Calculations on Ni5TiSb (P4/mmm) (at the lattice parameters of TiPd5Sb) with WC yield a theoretical VBM–CBM gap of 0.00 eV.